First-principles data

[transition-state theory on r2SCAN+rVV10] H-terminated Si(001)-(2×1), reaction SiCl2(g) + H* → SiHCl2* (insertion in a surface bond) at a surface Ge atom next to Si, 2.36 nm² cell (remark: not checked against measurements): log10 of the rate in s⁻¹ per unoccupied site for gas-phase reactant at 1 Torr crossing the barrier at 400 °C = 1.1, log10 of the rate in s⁻¹ per unoccupied site for gas-phase reactant at 1 Torr crossing the barrier at 600 °C = 1.3, log10 of the rate in s⁻¹ per unoccupied site for gas-phase reactant at 1 Torr crossing the barrier at 800 °C = 1.5, log10 of the rate in s⁻¹ per unoccupied site for gas-phase reactant at 1 Torr crossing the barrier at 1000 °C = 1.6, log10 k (s⁻¹) for barrier crossing from the adsorbed state, 400 °C = 8.1, log10 k (s⁻¹) for barrier crossing from the adsorbed state, 600 °C = 9.2